Formula	Space group	Method	Formation enthalpy [eV atom⁻¹]
FeMnB₃	Cmcm, orthorhombic	DFT-r2SCAN	-0.29